Formula  Space group  System  Functional  Remark  Result
gas-phase dissociation TeCl(NEt2)⁺ → TeCl + NEt2⁺ (rearranged)  -  -  ωB97M-V//ωB97X-D3(BJ)  not checked against measurements; the ion is at best metastable  dissociation energy at 0 K -0.67 eV
formation of the [Ru(C10H12N2O8)(H2O)]⁻ anion by H⁺ release from aqueous [Ru(C10H13N2O8)(H2O)]  -  ligand, in any protonation state: ethylenediaminetetraacetate  r²SCAN-D4/SMD//B3LYP-D4 with 12 explicit outer waters  the same calculation in ωB97M-V/SMD missed its lab check; the method's mean absolute error on like measurements is 2.6 log units; a structure keeps a stray imaginary mode  pKa value at 25 °C -0.6
amorphous In-Ga-Zn oxide (In:Ga:Zn = 1:4:1)  -  O atom (bonded to 2 In and 1 Ga; 2.61 Å from the defect) at an O vacancy holding two H (charge +2; as one H on metal and a hydroxyl; the missing O was bonded to 3 Ga; nearest metals Ga at 1.5 Å, Zn at 2.9 Å, Ga at 3.0 Å, Ga at 3.0 Å and Ga at 3.0 Å)  r²SCAN  such values missed their lab check; a learned potential made the glass; includes a lasting rearrangement of the glass  ¹⁷O quadrupole coupling constant (C_Q) 5.50 MHz; η (EFG) 0.73
α-cristobalite SiO2(101) with 4.9 Si-CH3 per nm²  -  surface C atom (bonded to 2 H and Si, and to C of the adsorbate; 0.5 Å below the adsorbate-free surface's top heavy atom) beside reacted CF2 (turned into CHF2 (with H from the slab, on C)), coverage 0.61 per nm²  r²SCAN+rVV10  other products may be lower  carbon–hydrogen bond length 1.09 angstrom; carbon–silicon bond length 1.86 angstrom; length of the C–C bond to the adsorbate 1.50 angstrom
amorphous In-Ga-Zn-O (In:Ga:Zn = 2:3:1)  -  Ga atom (bonded to 4 O; 1.89 Å from the defect) at an O vacancy (charge +2; the missing O was bonded to 1 In, 1 Ga and 1 Zn; nearest metals Zn at 1.7 Å, Ga at 1.9 Å, In at 2.3 Å, Ga at 3.5 Å and Ga at 3.8 Å)  r²SCAN  not checked against measurements; a learned potential made the glass; without the cell's charged background, about 0.2 eV higher per unit of positive charge; with the core hole its sign may differ  initial-state Ga 1s core-level binding energy shift relative to the Ga average in the defect-free film -0.21 eV; initial-state gallium 1s core-electron binding energy minus that of the same atom without the defect 0.46 eV
wurtzite AlN  P63mc  Zn on Al's site, charge 0, spin 1/2, about C3v symmetry, nucleus: N with 3 Al at 1.90 Å and 1 Zn at 2.23 Å, with the most spin  r²SCAN on HSE06 geometries  -  ¹⁴N quadrupole coupling constant e²qQ/h 4.75 MHz; net unpaired spin inside the atomic Voronoi polyhedron 0.540 electrons
amorphous oxide of In and Ga in the atomic ratio 1:5  -  O atom (neighbours Ga at 1.84 Å (which has 4 O), Ga at 1.98 Å (3 O), In at 2.22 Å (6 O); 3.14 Å from the defect) at an O vacancy (charge 0; the missing O was bonded to 1 In and 2 Ga; nearest metals In at 1.8 Å, Ga at 1.8 Å, Ga at 3.0 Å, Ga at 3.1 Å and Ga at 3.5 Å)  HSE06 ΔSCF on r²SCAN geometries  not checked against measurements; a learned potential made the glass  E_B(O 1s) − ⟨E_B(O 1s, defect-free film)⟩ -0.39 eV
a-Si3N4 with coverages of 4.3 nm⁻² for F and 4.3 nm⁻² for NH  -  etch step F2(g) → F (on a further H) + F (on a further N), with the surface's N-H parted, which frees HF (the first reaction of F2 near the Si-N back bond of (*N)3SiF), near the site: one N that starts bonded to Si at 1.74, Si at 1.77 and Si at 1.79 Å, 1.16 nm² cell  r²SCAN+rVV10  not checked against measurements; its edge-sharing tetrahedra may be unusually reactive; one patch of a glass that a learned potential made; one site of one small amorphous model; the surface is metastable, as it has a lower form  relative energy of the product (separated reactants = 0) -2.04 eV
hexagonal lanthana  P-3m1, No. 164  substitutional Cr on the La site (Cr_La), charge -2, spin 5/2, about C1 symmetry, nucleus: O with 4 La at 2.33 to 2.65 Å, 2.89 Å from the atom with the most spin  r²SCAN on HSE06 geometries  this charge is never the stable one; the ground state is unsure  ¹⁷O quadrupole coupling constant -1.78 MHz; net unpaired spin inside the atomic Voronoi polyhedron 0.065 electrons
HZO  Pc, No. 7  substitutional Ag on the Hf site (Ag_Hf), total spin moment of 1 μB in the 0 charge state and 0 μB in the -1 charge state  HISS  the host also self-traps holes; such values missed their lab check  vertical emission energy for radiative hole capture at charge state -1 0.46 eV; vertical photoionisation energy for hole release from charge state 0 3.04 eV
zinc-blende indium phosphide  -  defect pair of substitutional Cd on the In site and P on the In site (Cd_In–P_In), charge -1, C1 symmetry, local vibrational mode: the 2nd highest of 10  r²SCAN  -  ν_harm 391 cm^-1; vibrational wavenumber in the harmonic approximation using a cell with 64 sites and a single k point 392 cm^-1
gas-phase reaction GaF3 + HBr → GaBrF2 + HF  -  -  ωB97X-D3(BJ)  -  298 K reaction entropy at 1 bar 6.3 J/(mol K); change in zero-point energy on reaction 5.3 kJ mol⁻¹